1. protactinium chromium silicide (Pa2CrSi2) (Pbam, #55): DFT (r2SCAN) crystal density 9.86 g/cm^3, E_hull (compound itself excluded from the hull) 17 meV per atom, cohesive energy 5.51 eV per atom, DOS at the Fermi level 1.03 per eV per atom
2. CaF2 (P42/mnm): DFT (r2SCAN) bulk elastic modulus 71 GPa; vs experiment: CaF2 (fluorite, Fm-3m): bulk modulus = 81 GPa (isothermal, diamond anvil cell XRD)
3. Th3SbAs3 (P-4, #81): r2SCAN+rVV10 formation energy -1.43 eV per atom
4. cesium copper zinc fluoride (CsCuZnF6) (Cm, #8): r2SCAN+U bulk elastic modulus 61 GPa
5. Re(NH3)2O(OH)2·2H2O (C2/m, #12): r2SCAN+rVV10 (remark: the magnetic order is undecided) largest atomic magnetic moment 0.13 μ_B, magnetization 0.02 T, absolute DOS spin polarization at EF 45 %, E(lowest non-FM order) − E(FM) 0.0 meV per magnetic atom
6. silver platinum gold oxide (AgPtAuO2) (C2/m, #12): DFT (r2SCAN) magnetic moment 0.00 μB/atom
7. Al3NTe3 (Cm, #8): r2SCAN+rVV10 magnetic moment 0.00 μB/atom
8. Cs7KTl4Mn4Br12Cl12 (C2, #5): hybrid DFT (HSE06) calculated bandgap energy 0.92 eV
9. FeV(BO3)2 (R-3), element: V: PBEsol+U+V (U and V by linear response) band gap calculated with PBEsol+U+V 2.78 eV
10. Al2Mo3N6 (P63/mcm): DFT (r2SCAN) formation energy -0.97 eV per atom
11. Sr3RuSb3 (P-6m2): DFT (r2SCAN) formation energy -0.70 eV per atom
12. Li4SrIn4Ge4 (P-3m1): DFT (r2SCAN) formation energy -0.36 eV per atom